Task: estimate the r2SCAN+rVV10 result for a wurtzite ZnO(0001) film sandwiched between two Ag(111) electrodes under short-circuit boundary conditions (8 cation planes thick, fcc Ag strained to fit the film, abrupt single-domain model, at the interface that the polarization points away from) (remark: not checked against measurements).
Answer: interfacial O–Ag contact density (O in the film, Ag in the electrode) 11.1 per nm², minimum O(film)–Ag(electrode) interatomic distance d_min 2.33 Å, interatomic distance averaged over O(film)···Ag(electrode) contacts 2.36 Å, interfacial Zn–Ag contact density (Zn in the film, Ag in the electrode) 11.1 per nm², minimum Zn(film)–Ag(electrode) interatomic distance d_min 2.90 Å and interatomic distance averaged over Zn(film)···Ag(electrode) contacts 2.97 Å